DFT results

When an Ir_Al center in α-aluminum(III) oxide (charge +3, spin 3/2, about C3 symmetry, nucleus: O with 4 Al at 1.78 to 1.99 Å, 3.79 Å from the atom with the most spin, mean of 3 alike) is calculated with HSE06, the principal component of A(¹⁷O) with the smallest absolute value is -0.25 MHz, the ¹⁷O principal hyperfine coupling constant (middle by magnitude) is -0.31 MHz, the ¹⁷O HFC principal value Aii (greatest in magnitude) is -2.24 MHz and the core correction A1c to the ¹⁷O Fermi-contact hyperfine coupling is 0.42 MHz.
We ran HSE06 on the Zr_Hf-C_O complex in ferroelectric orthorhombic hafnium(IV) oxide (charge +1, spin 1/2, on the O site with 4 Hf at a mean 2.18 Å, about C1 symmetry, nucleus: O with 1 C at 1.43 Å, 3 Hf at 2.13 to 2.74 Å and 1 Zr at 2.18 Å, 1.43 Å from the atom with the most spin) (remark: the electron may be partly the host's own) and found that its principal component of A(¹⁷O) with the smallest absolute value is 5.45 MHz, its ¹⁷O principal hyperfine coupling constant (middle by magnitude) is 7.53 MHz, its ¹⁷O HFC principal value Aii (greatest in magnitude) is -49.0 MHz and its core correction A1c to the ¹⁷O Fermi-contact hyperfine coupling is 14.2 MHz.
We ran HSE06 on Ni on Mg's site in MgO in Fm-3m (charge 0, spin 1, about Oh symmetry, nucleus: O with 5 Mg at 2.10 Å and 1 Ni at 2.11 Å, 2.11 Å from the atom with the most spin, mean of 6 alike) and found that its principal component of A(¹⁷O) with the smallest absolute value is -12.9 MHz, its ¹⁷O principal hyperfine coupling constant (middle by magnitude) is -12.9 MHz, its ¹⁷O HFC principal value Aii (greatest in magnitude) is -27.4 MHz and its core correction A1c to the ¹⁷O Fermi-contact hyperfine coupling is 3.00 MHz.